Computed values

formula; symmetry; system; theory; result
BiBO₃; No. 14; -; DFT (r2SCAN); "elastic shear modulus 33 GPa; elastic modulus 85 GPa"
Ag₇Ba₈TlTe₈F₈; No. 119; -; hybrid DFT (HSE06); calculated band-gap energy 1.8 eV
Ga₆ZnLi₃; No. 166; -; r2SCAN+rVV10; "theoretical density 4.90 g/cm³; cohesive energy (E_coh) 2.72 eV atom⁻¹; electronic density of states at the Fermi level N(EF) 0.031 per eV per atom"
Sn₅SbTe₄; No. 139; -; r2SCAN+rVV10; "particle elongation (Gibbs–Wulff construction) 1; flatness of the Wulff construction 1.13; fractional area of the dominant set of symmetry-equivalent faces on the Wulff polyhedron 26 %; Wulff-averaged surface energy 0.38 J m⁻²; formation energy at a particle size of 5 nm -0.118 eV atom⁻¹; sphericity of the Wulff shape 0.93"
Ti₄SiC₂; No. 63; -; r2SCAN+rVV10; bulk modulus B 192 GPa
CaYO₄; No. 8; -; r2SCAN+rVV10; atomic volume 14 Å³ per atom
InGaAsP; R3m; Bi on Ga's site; the study of a defect in HSE06 (with r2SCAN+rVV10's lattice and size correction); "HSE06 donor charge transition level below the conduction band minimum 0.65 eV; ionisation energy of the defect's deepest level with respect to the nearer band edge (HSE06) 0.08 eV"
NaNdTiO4; P4/nmm; -; hybrid DFT (HSE06); E_form -3.1 eV atom⁻¹